We ran RPBE on a single In adatom on Fe(100) and found that its distance to the closest Fe atom at the energetically most favorable site is 2.76 angstrom, its adsorption height at the most stable site, measured from the clean surface's topmost atom is 1.74 angstrom, its Bader charge at the preferred adsorption site is -0.03 e and its magnitude of the Hirshfeld atomic spin population N↑ − N↓ of the adatom at the minimum-energy site is 0.25 Bohr magnetons.